Calculated properties

Task: estimate the DFT-r2SCAN result for LiNbIrAl (space group P-42m) (+1.6% biaxial strain in the (100) plane).
Answer: V/N 15 Å^3/atom

Task: estimate the TPSSh result for tetragonal BaSrTe2 (space group P4/mmm).
Answer: V/N 41 Å^3/atom

Task: estimate the DFT-PBEsol result for monoclinic PtFe4Ni3 (space group C2) (ε_[100] = +3%, uniaxial).
Answer: V/N 12 Å^3/atom

Task: estimate the PBEsol+D3 result for Sn3Pb2Si3 (space group P3m1) (at 3 GPa).
Answer: V/N 29 Å^3/atom

Q: What does DFT (LDA) give for D022 NbAl3 (space group I4/mmm) (+2% isotropic strain within the (110) plane)?
A: The V/N is 16 Å^3/atom.

Q: What does DFT-PBEsol give for rhombohedral Al6Si5 (space group R-3c)?
A: The V/N is 19 Å^3/atom.

Q: What does MACE-MPA-0 (machine-learned potential) give for rhombohedral MnFe3Si4 (space group R3) (+0.8% isotropic strain within the (0001) plane)?
A: The V/N is 11 Å^3/atom.

Task: estimate the DFT-PBEsol result for rhombohedral Mg2Sc3MnS8 (space group R-3m) (at 1 gigapascals).
Answer: V/N 20 Å^3/atom